am-InGaZnO₄, In atom (bonded to 6 O; 2.92 Å from the defect) at interstitial H (charge +1; as a hydroxyl; nearest metals Ga at 2.5 Å, Zn at 2.5 Å, Zn at 2.7 Å, Ga at 2.7 Å and Ga at 2.8 Å); HSE06 on r²SCAN geometries (remark: such values missed their lab check, which had only other elements; a learned potential made the glass; includes a lasting rearrangement of the glass); quadrupole coupling C_Q of ¹¹⁵In: 220 MHz